Calculated properties

Task: estimate the HSE06-D3(BJ) result for the band of the scissor of NH2 bonded to Al (6 modes per cell) at the reacting site before the step N-H* + HfCl4 → N-HfCl3* + HCl on NH2/H-terminated AlN(10-10) (one NH2 on each surface Al, one H on each surface N) (0.9 nm² cell).
Answer: intensity-weighted centroid of the harmonic frequencies 1568 cm^-1

Q: What does ωB97M-V//ωB97X-D3(BJ) give for the gas-phase dissociation AlMe3(AsH3)⁻ (in loosely held pieces) → AlMe3⁻ + AsH3 (remark: not checked against measurements)?
A: The dissociation energy at 0 K is 0.90 eV.

Task: estimate the transition-state theory on r²SCAN+rVV10 result for a single Au adatom on bare NiSi(010), in the setting Pnma, whose b is the shortest axis (remark: this method missed its lab check on barriers; the thin slab distorts; the surface is metastable, as it has a lower form; only a scale, as the barrier is under 3 kT).
Answer: surface-diffusion hop rate per path, lowest-barrier direction, 400 °C 1e+11 s⁻¹

Q: What does PBEsol ΔSCF on r²SCAN geometries give for the carbon–sulfur complex (C_O–S_O) in monoclinic HfO2 (space group P21/c) (charge -2, on the O site with 4 Hf at 2.14 to 2.25 Å and the O site with 3 Hf at 2.04 to 2.14 Å, atom: S with 5 Hf at 2.37 to 3.16 Å and 8 O at 2.68 to 3.03 Å, part of the defect) (remark: such values missed their lab check, which had only other elements)?
A: The S 2p XPS chemical shift vs. S on the O site (q = 0) is -0.38 eV.

Task: estimate the rev-vdW-DF2 result for Ta(NH3)F3* → Ta(NH2)(HF)F2* on the N-terminated ε-TaN(10-11) surface (remark: the saddle has no imaginary mode on a rigid slab; a lower path, on which other bonds change too, may exist).
Answer: breaking N-H bond distance at the TS 1.86 angstrom, length of the forming F-H bond in the transition state 0.98 angstrom, Bader charge on the adsorbate in the transition state (net) -0.03 e and E_ZPE(TS) − E_ZPE(IS) -0.11 eV

Task: estimate the r²SCAN+rVV10 result for the etch step (*O)3GeF + HF(g) + H2O(g) → (*O)2GeF2 + *OH + H2O(g) (HF breaking the Ge-O back bond, with H2O as the proton's relay; Ge in place of the reacting Si atom) on α-cristobalite SiO2(101) with 4.9 single silanols per nm² (1.63 nm² cell) (remark: the saddle covers only a later part of the step).
Answer: ΔZPE‡ (relative to the adsorbed state) 0.04 eV and zero-point energy difference, transition state minus isolated reactants 0.23 eV

Task: estimate the r²SCAN+rVV10 result for the reaction AsH2C(CH3)3(g) → AsHC(CH3)3* + H* (dissociative adsorption; AsHC(CH3)3 goes to the In atom and H to the P atom) at the two atoms of one dimer (bare In and bare P) on bare InP (001) slab with a mixed-dimer 2×4 reconstruction (2.77 nm² cell).
Answer: R(As-In) in the transition-state geometry, new bond 2.69 angstrom, R(H-P) in the transition-state geometry, new bond 1.82 angstrom, TS bond length of the As–H bond that is cleaved 1.75 angstrom and lower bound on the imaginary vibrational wavenumber of the transition state 791 cm^-1

Q: What does ωB97M-V//ωB97X-D3(BJ) give for gaseous AsMe (name: methylarsenic) (remark: not checked against measurements)?
A: The first vertical ionization energy is 8.56 eV, the vertical electron affinity (VEA) is 0.65 eV, the AEA is 0.72 eV and the anion VDE is 0.72 eV.

Task: estimate the r²SCAN-D4//ωB97X-D3(BJ) result for gaseous Zr(NEtMe) (name: (ethylmethylamido)zirconium) (remark: a ground state's spin is unsure).
Answer: electronic energy of the S = 3/2 state relative to the S = 1/2 state -0.09 eV

Task: estimate the ωB97M-V//ωB97X-D3(BJ) result for gaseous B(vinyl)2 (name: divinylboron).
Answer: C(2p) character of the hole left by vertical ionisation 61 %, B(2p) character of the hole left by vertical ionisation 35 % and hole-orbital RMS radius (vertical ionisation) 2.3 angstrom

Q: What does r²SCAN+rVV10 give for the reaction C2H2(g) → C2H2* (addition to dangling bonds; one C atom bonds to each site) at an atom of a step's edge and a top atom bonded to it (bare Si and bare C) on otherwise H-terminated 4H-SiC(000-1) with bilayer steps (2.62 nm² cell)?
A: The Bader charge of reacting Si (TS) is 2.82 e.

Q: What does r²SCAN+rVV10 give for RuCp2 adsorbed on hydroxylated monoclinic ZrO2(-111), with 4.5 bridging OH per nm² (coverage 0.75 per nm², intact) (remark: not checked against measurements)?
A: The adsorption energy (negative if bound) is -0.86 eV.

Task: estimate the RPBE//rev-vdW-DF2 result for the reaction Ni(CH2CCH2)* → Ni* + CH2CCH2* on Ni-terminated δ-Ni2Si(100) (axes b < a < c) (remark: this method puts whole depositions too far uphill).
Answer: ΔE of reaction with adsorbates at infinite separation 0.02 eV

Task: estimate the HSE06 on r²SCAN geometries result for a Zn atom (bonded to 4 O; 3.17 Å from the defect) at an O vacancy holding one H (charge -1; as H on metal; the missing O was bonded to 1 In, 1 Ga and 1 Zn; nearest metals In at 1.5 Å, Ga at 1.7 Å, Zn at 1.9 Å, Zn at 3.4 Å and Zn at 3.4 Å) in reduced-density amorphous InGaZnO4 (ρ = 5.24 g cm⁻³) (remark: such values missed their lab check; a learned potential made the glass; metals trap two of the electrons, and in HSE06 such forms are almost never as stable as charge +1).
Answer: electric quadrupole interaction constant C_Q(⁶⁷Zn) -13.3 MHz

Task: estimate the r²SCAN+rVV10 result for tricarbonyl(trimethylenemethane)ruthenium adsorbed on a full inhibitor layer of acetic acid (bound by AcOH + OH* → C2H3O2* + H2O; 4.1 per nm²), less one molecule per cell, on amorphous MoO3 with 4.1 × 10¹⁴ OH/cm² (model of Mo native oxide) (1.46 nm² cell) (remark: a structure isn't fully relaxed; one patch of a glass that a learned potential made; the reference layer relaxed to a lower form).
Answer: shortest distance from the molecule's H to the surface's O 2.37 angstrom, z(Ru, precursor) − z(top heavy atom, undisturbed layer) 1.2 angstrom and net charge of the adsorbed molecule by Bader charge analysis 0.02 e

Q: What does r²SCAN+rVV10 on r²SCAN geometries give for cleavage through a sheet of Nb on Cu sites in the (111) plane of Cu (space group Fm-3m) (4.52 Nb per nm² or 1 per 4 primitive cells of the plane, neutral cell, cut between atomic planes 2.06 Å apart) (remark: the same calculation in r2SCAN missed its lab check)?
A: The segregation energy per Nb atom from the bulk to the relaxed fracture surface (negative for an embrittler) is -0.16 eV and the relative shift of the relaxed separation work from the pure-crystal value is -3.0 %.

Q: What does harmonic transition-state theory on optB88-vdW//rev-vdW-DF2 give for the dissociation of Ni(cyclo[C(CHCH3)CHCHCHCH])* into Ni* and cyclo[C(CHCH3)CHCHCHCH]* on the Si-terminated NiSi2(111) surface (remark: the same calculation in rev-vdW-DF2 missed its lab check on barriers)?
A: The log10 of the reverse rate constant in s⁻¹ at 300 °C, per site at unit coverages is 12.5.

Q: What does HSE06 ΔSCF on r²SCAN+rVV10 geometries give for a Si atom (in C3H10NSi; bonded to N and 3 C) of reacted SiMe3(NHSiMe3) (split into C3H9Si (on Si) and C3H10NSi (on Si)) on clean (100) surface of silicon with p(2×2) ordering of buckled dimers (coverage 0.85 per nm²) (remark: not checked against measurements; other products may be lower)?
A: The core-level Si 2p3/2 binding-energy shift (relative to Si bonded to N and 3 C in gaseous SiMe3(NHSiMe3)) is -0.53 eV.

Q: What does rev-vdW-DF2 give for P adatom on Ir(111)?
A: The nearest surface Ir distance from adsorbate P is 2.30 angstrom.

Q: What does PBEsol + defect scattering theory give for a molybdenum antisite on the aluminum site (Mo_Al) in Al-Mo compound Al8Mo3 (space group C2/m) (the 4i Al site whose nearest neighbor is Al at 2.65 Å, cell with β = 101°) (remark: not checked against measurements; only the initial slope, as a whole at.% may add far less; may not be converged with the cell's size)?
A: The direction-averaged residual resistivity per atomic percent in the dilute limit is 5920 μΩ cm per at.%.

Q: What does ωB97M-V/SMD//B3LYP-D4 with no outer waters give for the aqueous conversion of [VO(C2H5NO2)(OH)2(H2O)2]⁺ (distorted octahedral, singlet, ligand bound by 1 carboxyl O, protonated at amine N) to [VO(C2H5NO2)(OH)2]⁺ (tetrahedral, singlet, ligand bound by 1 carboxyl O, protonated at amine N) (balanced by liquid water; ligand, in any protonation state: glycinate) (remark: not checked against measurements)?
A: The standard Gibbs energy change at 25 °C is -7.3 kJ mol⁻¹.

Q: What does ωB97M-V//ωB97X-D3(BJ) give for gas-phase elimination of atomic oxygen from WO2F⁺ yielding WOF⁺ (remark: not checked against measurements)?
A: The dissociation energy at 0 K is 5.95 eV.

Q: What does optB88-vdW//rev-vdW-DF2 give for SiCH3 on the silicon-terminated (021) surface of C49-phase TiSi2 (lattice parameters a < c < b) (remark: the same calculation in rev-vdW-DF2 missed its lab check)?
A: The formation energy w.r.t. CH4(g) + SiH4(g) + H2(g) is -0.35 eV.

Q: What does RPBE//rev-vdW-DF2 give for the elementary step Si2H6* → SiH3SiH2* + H* on the Si termination of tetragonal MoSi2(112) at 19.4 nm⁻² Mo precoverage (1.24 nm² cell) (remark: an adsorbed state may be short-lived; a pose with a barely broken bond is lower; the surface itself rearranges; the layer rearranges into a lower form than its reference; only an estimate, as no saddle converged)?
A: The E_a,rev (from separately adsorbed products) is 0.55 eV.

Task: estimate the r²SCAN+rVV10 result for bis(ethylcyclopentadienyl)ruthenium adsorbed on amorphous Ta2O5 surface bearing 4.7 OH groups per nm² (1.27 nm² cell) (remark: one patch of a glass that a learned potential made; the slab has a lower form).
Answer: shortest distance from the molecule's Ru to the surface's H 2.55 angstrom and net charge of the adsorbed molecule by Bader charge analysis 0.08 e

Task: estimate the HSE06 (relaxed in HSE06) + transition-state theory with r²SCAN prefactors result for H interstitial in amorphous In-Ga-Zn-O (In:Ga:Zn = 1:3:6) (154-atom sample no. 8) (remark: a learned potential made the glass; the activation energy is too high, to judge by measurements).
Answer: defect diffusivity at 100 °C in charge state +1, as log10(D in cm²/s) -17.4, defect diffusivity at 200 °C in charge state +1, as log10(D in cm²/s) -13.9, defect diffusivity at 300 °C in charge state +1, as log10(D in cm²/s) -11.6 and defect diffusivity at 400 °C in charge state +1, as log10(D in cm²/s) -10.1

Q: What does LAK on r²SCAN geometries give for an O atom (bonded to 3 In and 1 Zn; 3.86 Å from the defect) at interstitial H (charge -1; as H on metal; nearest metals In at 1.7 Å, In at 2.1 Å, In at 3.1 Å, Ga at 3.2 Å and Ga at 3.4 Å) in a-InGaZnO (In:Ga:Zn = 4:1:1) (remark: such values missed their lab check; a learned potential made the glass; usually not the lowest form at this charge)?
A: The ¹⁷O C_Q is 2.73 MHz.

Task: estimate the LAK ΔSCF on r²SCAN geometries result for a Ti atom (bonded to 2 O at 1.86 to 2.00 Å and 5 N at 2.10 to 2.42 Å; bonded to the added O; in the electrode's outer plane) at interstitial O (1.9 Å into the amorphous ZrO2 from the electrode's outer plane) in a stack of amorphous ZrO2 between TiN(001) electrodes with 5.2 more O per nm² (remark: atoms' shifts narrowly missed their lab check; one small model of the interface; includes a wider rearrangement of the stack).
Answer: XPS binding energy of Ti 2p3/2 with respect to the Fermi level, calibrated to a single experimental line 456.14 eV and Ti 2p core-level shift relative to the mean binding energy inside the defect-free electrode 1.18 eV

Task: estimate the r²SCAN + dilute-defect thermodynamics result for osmium silicide (OsSi) (space group Pm-3m) (0.2 at.% excess Si) (remark: this method missed its lab check on diffusion in compounds; uses lower magnetic states in which it wasn't relaxed).
Answer: effective diffusion activation energy at 300 °C, Os-site vacancy mechanism, E_f + E_m 4.76 eV, effective diffusion activation energy at 300 °C, Si-site vacancy mechanism, E_f + E_m 3.81 eV, apparent diffusion activation energy at 300 °C, Os antisite–vacancy complex mechanism, formation plus migration 9.58 eV, apparent diffusion activation energy at 300 °C, Si antisite–vacancy complex mechanism, formation plus migration 3.85 eV and effective activation energy for diffusion via the Si interstitial at 300 °C (formation + migration) 5.94 eV

Q: What does transition-state theory on optB88-vdW//r²SCAN+rVV10 (no better than guessing on published processes) give for the initial uptake of Mo(CO)6 after the inhibitor butanal (100 Pa; a full layer wherever it stays) on bare W(110) versus amorphous Si3N4 with surface densities of 4.3 nm⁻² NH2 and 4.3 nm⁻² NH (precursor at 10 Pa) (remark: r2SCAN+rVV10 missed its lab check on sticking probabilities; first steps on ideal surfaces, not a film's selectivity; one patch of a glass that a learned potential made; the slab has a lower form; this approach missed its lab check on selectivity; uptake on W(110) is rough)?
A: The log10 of the uptake rate ratio of W(110) to Si3N4 at 150 °C is -6.5 and the log10 of the uptake rate ratio of W(110) to Si3N4 at 250 °C is -5.9.

Q: What does r2SCAN give for an O atom (bonded to 3 In; 3.02 Å from the defect) at an O vacancy (charge +2; the missing O was bonded to 3 In and 1 Zn; nearest metals In at 2.3 Å, In at 2.3 Å, Zn at 2.6 Å, In at 2.6 Å and In at 3.7 Å) in a-InGaZnO (In:Ga:Zn = 5:1:3) (remark: such values missed their lab check; a learned potential made the glass)?
A: The ¹⁷O C_Q is 4.17 MHz and the EFG asymmetry parameter η is 0.66.

Q: What does RPBE on r²SCAN+rVV10 geometries give for lone cobalt atom on a free-standing one-layer 1T-PtS2 membrane with one missing S atom in the top face (remark: the same calculation in r2SCAN+rVV10 missed its lab check)?
A: The E_ads at the most favorable site, referenced to the isolated atom, positive for binding is 3.23 eV, the energy at the penetration transition state, referenced to the free atom is -1.14 eV, the ΔE at the most stable site, relative to an adatom on the defect-free sheet is -1.50 eV and the relative energy of the pass-through transition state (zero: adatom on pristine sheet) is 0.59 eV.